Computed values

AuAl in P21/m, rearranged defect that replaces one Al with Cl, cell with β = 92° by PBEsol + defect scattering theory (remark: not checked against measurements; less reliable, as a host atom has left its site) => orientationally averaged specific residual resistivity (dilute limit) 28.5 μΩ cm per at.%
tetragonal Hf2Si in I4/mcm, defect pair of a nitrogen interstitial and a hafnium vacancy defect by RPBE + defect scattering theory (remark: not checked against measurements) => orientationally averaged specific residual resistivity (dilute limit) 77.2 μΩ cm per at.%
PtSi in Pnma, rearranged defect that began as C on Pt's site by LAK + defect scattering theory (remark: not checked against measurements; the crystal distorts easily, so it may depend on the cell; a host atom left its site as it relaxed) => orientationally averaged specific residual resistivity (dilute limit) 42.1 μΩ cm per at.%
Al3Ir in P63/mmc, rearranged defect that began as C on Ir's site by LAK + defect scattering theory (remark: not checked against measurements; the lattice has imaginary phonons in one or more functionals; may not be converged with the cell's size; a host atom left its site as it relaxed; may depend on the cell's size) => orientationally averaged specific residual resistivity (dilute limit) 102 μΩ cm per at.%
hexagonal Ti5Si3 in P6_3/mcm, Cl on Si's site near Si on Ti's site, substituting one 4d Ti atom by LAK + defect scattering theory (remark: not checked against measurements; only the initial slope, as a whole at.% may add far less; probably only metastable against splitting into two defects) => orientationally averaged specific residual resistivity (dilute limit) 97.4 μΩ cm per at.%
cubic RuAl in Pm-3m, defect pair of an oxygen interstitial and a ruthenium vacancy defect, in a hole beside the vacant site by r2SCAN + defect scattering theory (remark: not checked against measurements) => residual resistivity per atomic percent in the dilute limit 10.6 μΩ cm per at.%